Simulation summary

| Formula | System | Method | Remark | Minimum log10 ratio of the uptake rate on Cu(111) to that on SiOCH at 150 °C | Minimum log10 ratio of the uptake rate on Cu(111) to that on SiOCH at 250 °C | Minimum log10 ratio of the uptake rate on Cu(111) to that on SiOCH at 350 °C | Upper end of the range of log10(rate on Cu(111) / rate on SiOCH) for uptake at 150 °C | Upper end of the range of log10(rate on Cu(111) / rate on SiOCH) for uptake at 250 °C | Upper end of the range of log10(rate on Cu(111) / rate on SiOCH) for uptake at 350 °C |
|---|---|---|---|---|---|---|---|---|---|
| bare Cu(111) surface versus a methylated amorphous SiO₂ surface used to model SiOCH, with 2.8 Si-CH₃ and 1.4 OH per nm² | initial uptake of triethylaluminium after the inhibitor (dimethylamino)trimethylsilane (100 Pa; a full layer wherever it stays), 10 Pa precursor partial pressure | transition-state theory on optB88-vdW//r2SCAN+rVV10 (no better than guessing on published processes) | r2SCAN+rVV10 missed its lab check on sticking probabilities; first steps on ideal surfaces, not a film's selectivity; one patch of a glass that a learned potential made; the limits are for a further step that takes 1 s or no time; the slab may have a lower form; this approach missed its lab check on selectivity; uptake on Cu(111) may be too high | 9.7 | 8.1 | 7.0 | 11.6 | 10.6 | 9.9 |